With r²SCAN + SOC, we obtain for holes in Sr2GaGeP in P21/m (remark: The undoped crystal's own electrons and holes change the coefficient by 10 μV/K or more up to 10¹⁸ per cm³ at 300 K, up to 10¹⁹ at 600 K and up to 10²⁰ at 900 K, and the second set's often at heavier doping and lower temperature too. Those values hang on the gap, and on giving electrons and holes the same relaxation time. r2SCAN usually makes a gap too narrow. HSE06 gives these bands a gap of 0.39 eV) a peak τ-scaled power factor σS²/τ at 300 K of 4.8 ×10¹⁰ W/(m K² s), a peak τ-scaled power factor σS²/τ at 600 K of 12 ×10¹⁰ W/(m K² s) and a peak τ-scaled power factor σS²/τ at 900 K of 17 ×10¹⁰ W/(m K² s).